First-principles data

## a-InGaZnO (In:Ga:Zn = 2:2:1), In atom (with a share of the trapped electrons; neighbours O at 2.15, 2.15, 2.28, 2.40 and 2.59 Å; nearest metal In at 2.90 Å; 2.73 Å from the defect) at interstitial H (charge -1; as a hydroxyl; nearest metals In at 2.6 Å, In at 2.6 Å, In at 2.7 Å, Ga at 2.8 Å and In at 2.8 Å)
r2SCAN results
remark: a learned potential made the glass; it may ionize in a larger cell; metals trap two of the electrons, and in HSE06 such forms are almost never as stable as charge +1
change in atomic-sphere s occupancy Δns (same atom, with the defect minus without): 0.16

## the gas-phase reaction TaBr5 + H2 → TaHBr4 + HBr
r2SCAN-D4//PBE0-D3(BJ) results
remark: not checked against measurements
reaction enthalpy ΔHr at T = 298 K: 111.1 kJ mol⁻¹